## Pt4Ni5 in #139
DFT (r2SCAN) results
lattice constant a: 7.846 Å
lattice constant c: 3.759 Å
density: 15.41 g/cm³
mean distance to the nearest neighbour: 2.520 Å
shortest distance between two atoms: 2.508 Å

## ZnSnO3 in #155, substitutional Ge on the Sn site (Ge_{Sn}), with 12.5% germanium
hybrid DFT (HSE06) results
lattice constant a: 5.237 Å
lattice constant c: 14.12 Å
mean distance from the doped site to its 6 nearest neighbours: 1.928 Å
change in volume per atom: -1.713 %

## FrNa2Cu3P2 in R-3m, Cs substituting for Fr, 1 in 4
DFT (r2SCAN) results
lattice constant a: 5.217 Å
lattice constant c: 23.91 Å
mean distance from the doped site to its 18 nearest neighbours: 3.962 Å
change in volume per atom: -0.868 %

## Ag9Ga2Sn in P4/mmm
DFT (r2SCAN) results
lattice constant a: 4.125 Å
lattice constant c: 12.42 Å

## ScZrSnC in P-3m1, Nb substituting for Sc, 1 in 8
DFT (r2SCAN) results
lattice constant a: 3.369 Å
lattice constant c: 14.61 Å
mean distance from the doped site to its 3 nearest neighbours: 2.150 Å
change in volume per atom: -1.188 %

## Cs2NaUCl6 in #225
DFT (PBEsol) results
lattice constant a: 10.85 Å
experimental value: a = 10.935 Å

## MoB in #15, substitutional Co on the Mo site (Co_{Mo}), 1 out of 14
DFT (r2SCAN) results
lattice constant a: 3.140 Å
lattice constant b: 8.443 Å
lattice constant c: 3.067 Å
mean distance from the doped site to its 7 nearest neighbours: 2.262 Å
change in volume per atom: -1.281 %

## U3Fe2Si7 in #10, substitutional Zr on the U site (Zr_{U}) (next to 2 Fe and 12 Si), 1 out of 6
DFT (PBEsol) results
lattice constant a: 3.937 Å
lattice constant b: 3.958 Å
lattice constant c: 12.11 Å
mean distance from the doped site to its 14 nearest neighbours: 2.870 Å
change in volume per atom: -1.031 %

## W3AlO8 in P-1, S substituting for O (site 2 of 8), 1 in 32
DFT (r2SCAN) results
lattice constant a: 4.861 Å
lattice constant b: 5.650 Å
lattice constant c: 9.375 Å
mean distance from the doped site to its 3 nearest neighbours: 2.279 Å
change in volume per atom: 2.329 %

## BaZnGa in #194
DFT (r2SCAN) results
lattice constant a: 4.385 Å
lattice constant c: 10.33 Å
density: 5.257 g/cm³
mean distance to the nearest neighbour: 2.894 Å
shortest distance between two atoms: 2.532 Å

## L12 MnNi3, substitutional Be on the Mn site (Be_{Mn}), 1 out of 8
DFT (r2SCAN) results
lattice constant a: 3.530 Å
mean distance from the doped site to its 12 nearest neighbours: 2.447 Å
change in volume per atom: -1.569 %

## Ti2AgCu3 in #156
DFT (r2SCAN) results
lattice constant a: 2.722 Å
lattice constant c: 13.37 Å

## Ba2InSbSe5 in P21
DFT (PBEsol) results
lattice constant a: 4.279 Å
lattice constant b: 12.98 Å
lattice constant c: 9.680 Å
β of the conventional cell: 102.7 °

## MoRuCoSi3 in #160, substitutional Al on the Si site (Al_{Si}) (next to 4 Co and 6 Si), 1 out of 18
DFT (r2SCAN) results
lattice constant a: 3.893 Å
lattice constant c: 39.90 Å
mean distance from the doped site to its 10 nearest neighbours: 2.605 Å
change in volume per atom: 0.462 %

## ScTaAl4 in #216
DFT (r2SCAN) results
lattice constant a: 7.350 Å

## Ti5Co6Ni in #71
DFT (r2SCAN) results
lattice constant a: 3.987 Å
lattice constant b: 6.225 Å
lattice constant c: 11.88 Å
density: 7.338 g/cm³
mean distance to the nearest neighbour: 2.453 Å
shortest distance between two atoms: 2.414 Å

## TiTaWAl in F-43m, Sc substituting for Ti, 1 in 8
DFT (r2SCAN) results
lattice constant a: 6.414 Å
mean distance from the doped site to its 8 nearest neighbours: 2.817 Å
change in volume per atom: 0.828 %

## WMo3Cu2Al10 in #65, substitutional Mn on the Mo site (Mn_{Mo}) (next to 12 Al), 1 out of 6
DFT (r2SCAN) results
lattice constant a: 7.524 Å
lattice constant b: 16.34 Å
lattice constant c: 3.756 Å
mean distance from the doped site to its 12 nearest neighbours: 2.762 Å
change in volume per atom: -0.387 %

## L12 Ni3Fe in Pm-3m, Si substituting for Ni, 1 in 24
DFT (r2SCAN) results
lattice constant a: 3.517 Å
mean distance from the doped site to its 12 nearest neighbours: 2.489 Å
change in volume per atom: 0.249 %

## ordered Ba0.75Ca0.25Te in #65, substitutional Sb on the Te site (Sb_{Te}) (next to 5 Ba and 1 Ca), 1 out of 16
DFT (r2SCAN) results
lattice constant a: 9.819 Å
lattice constant b: 13.82 Å
lattice constant c: 4.861 Å
mean distance from the doped site to its 6 nearest neighbours: 3.475 Å
change in volume per atom: 0.190 %

## ordered Ta0.2Nb0.8N in #8, substitutional O on the N site (O_{N}) (site 4 of 5), with 6.67% oxygen
DFT (r2SCAN) results
lattice constant a: 7.705 Å
lattice constant b: 2.949 Å
lattice constant c: 10.05 Å
mean distance from the doped site to its 6 nearest neighbours: 2.254 Å
change in volume per atom: 0.099 %

## C15 TaCr2, substitutional Mo on the Ta site (Mo_{Ta}), 1 out of 8
DFT (r2SCAN) results
lattice constant a: 6.878 Å
mean distance from the doped site to its 16 nearest neighbours: 2.879 Å
change in volume per atom: -0.653 %

## orthorhombic InS, substitutional W on the In site (W_{In}), 1 out of 16
DFT (PBEsol) results
lattice constant a: 3.933 Å
lattice constant b: 11.33 Å
lattice constant c: 3.928 Å
mean distance from the doped site to its 4 nearest neighbours: 2.413 Å
change in volume per atom: -5.116 %

## Nb3Br8, 2D form
DFT (r2SCAN) results
lattice constant a: 7.126 Å
height between the outermost atoms: 3.751 Å

## In3Bi3S8 in #166, substitutional Zn on the In site (Zn_{In}) (6-fold site), 1 out of 6
DFT (r2SCAN) results
lattice constant a: 8.057 Å
lattice constant c: 19.59 Å
mean distance from the doped site to its 6 nearest neighbours: 2.612 Å
change in volume per atom: -2.298 %

## La4GeTe3 in #65, substitutional Se on the Te site (Se_{Te}) (site 2 of 2), 1 out of 12
DFT (r2SCAN) results
lattice constant a: 9.146 Å
lattice constant b: 12.87 Å
lattice constant c: 4.523 Å
mean distance from the doped site to its 6 nearest neighbours: 3.117 Å
change in volume per atom: -1.121 %

## BaPd2S4 in #11
hybrid DFT (HSE06) results
lattice constant a: 6.707 Å
lattice constant b: 6.825 Å
lattice constant c: 7.287 Å

## Ti2NbRu3, slab model of the (110) surface, thickness ≈ 9 Å, indexed as {110} in the underlying cubic cell
DFT (PBEsol) results
lattice constant a: 4.326 Å
lattice constant b: 9.327 Å
mean distance to the nearest neighbour: 2.584 Å
height between the outermost atoms: 6.781 Å

## Sc3Co2Ga in #123, substitutional Mn on the Co site (Mn_{Co}), 1 out of 8
DFT (PBEsol) results
lattice constant a: 3.134 Å
lattice constant c: 9.658 Å
mean distance from the doped site to its 8 nearest neighbours: 2.677 Å
change in volume per atom: 0.100 %

## Fe6CoNi5 in #123, substitutional Ir on the Co site (Ir_{Co}), 1 out of 4
DFT (PBEsol) results
lattice constant a: 3.509 Å
lattice constant c: 10.57 Å
mean distance from the doped site to its 12 nearest neighbours: 2.519 Å
change in volume per atom: 0.759 %

## Ba2AuIn4Ge3 in #21
DFT (r2SCAN) results
lattice constant a: 7.040 Å
lattice constant b: 7.066 Å
lattice constant c: 10.84 Å

## Ba3FeN3 in P63/m, C substituting for N, 1 in 12
DFT (PBEsol) results
lattice constant a: 7.949 Å
lattice constant c: 5.506 Å
mean distance from the doped site to its nearest neighbour: 1.667 Å
change in volume per atom: 0.832 %